Computed values

intermetallic Mo$_6$SnPb [Pm$\bar{3}$, no. 200] by PBEsol => ΔH$_f$ 0.18 eV per atom
intermetallic BaHgIn [C2/m, no. 12] by WC (remark: doubtful: it includes the strain energy of another functional's geometry) => ΔH$_f$ -0.67 eV per atom
hafnium telluride (HfTe$_5$) [Cmcm, no. 63] by LDA (remark: doubtful: it includes the strain energy of another functional's geometry) => ΔH$_f$ -0.43 eV per atom
Pb$_4$MnSe$_4$Te [I$\bar{4}$, no. 82] by PET-OMat-S (machine-learned potential) => ΔH$_f$ -0.45 eV per atom
Ni5Si [P-62m] by r2SCAN => ΔH$_f$ -0.25 eV per atom
manganese boride (Mn$_3$B) [Pnma, no. 62] by PBEsol => ΔH$_f$ -0.34 eV per atom
intermetallic Cr$_8$Ta [I4/mmm, no. 139] by MACE-MPA-0 (machine-learned potential) => ΔH$_f$ 0.05 eV per atom
ordered CdS$_{0.4}$Se$_{0.4}$Te$_{0.2}$ [P1, no. 1] by HSE06 (remark: doubtful: it includes the strain energy of another functional's geometry) => ΔH$_f$ -0.56 eV per atom
intermetallic AuNiGa$_2$ [P3m1, no. 156] by PBEsol => ΔH$_f$ -0.06 eV per atom
BaPbHgO$_2$Br$_2$ [Cm, no. 8] by PBEsol => ΔH$_f$ -1.53 eV per atom
ordered Sc$_2$Sn$_{0.5}$Si$_{0.5}$S [I$\bar{4}$m2, no. 119] by SevenNet-0 (machine-learned potential) => ΔH$_f$ -1.24 eV per atom
Mg2InSbO6 [R3] by SevenNet-0+D3(BJ) (machine-learned potential) => ΔH$_f$ -2.15 eV per atom
cesium sodium arsenide (CsNa$_2$As) [R$\bar{3}$m, no. 166] by PBEsol+D3 => ΔH$_f$ -0.36 eV per atom
intermetallic ZrCoZn$_5$ [P4/mmm, no. 123] by PET-OMat-S (machine-learned potential) => ΔH$_f$ -0.15 eV per atom
Mg2PdO3 [Immm] by TM (remark: doubtful: it includes the strain energy of another functional's geometry) => ΔH$_f$ -1.85 eV per atom
gold indium antimonide (Au$_6$In$_2$Sb) [C2/m, no. 12] by r2SCAN (remark: doubtful: it relaxed to a cell whose proportions differ from the given one's by over 8%) => ΔH$_f$ -0.07 eV per atom
SrLaBiZrO6 [R3] by HSE06 => ΔH$_f$ -2.86 eV per atom
rubidium yttrium indium iodide (RbYIn$_2$I$_6$) [R3, no. 146] by r2SCAN => ΔH$_f$ -1.34 eV per atom
HfGeO$_4$ [Cmmm, no. 65] by WC => ΔH$_f$ -2.55 eV per atom
intermetallic Ca$_2$LiAuIn$_4$ [Amm2, no. 38] by PET-OMat-S (machine-learned potential) => ΔH$_f$ -0.45 eV per atom
intermetallic Mg$_4$La$_2$PtCd [Amm2, no. 38] by PBEsol => ΔH$_f$ -0.41 eV per atom
ordered Cs$_{0.5}$Rb$_{0.5}$Au$_3$Se$_2$ [Cm, no. 8] by PBEsol => ΔH$_f$ -0.29 eV per atom
NiCuAl [Imma] by MACE-MPA-0 (machine-learned potential) => ΔH$_f$ -0.09 eV per atom
PdPt2Ni8 [C2/m] by PBEsol => ΔH$_f$ -0.02 eV per atom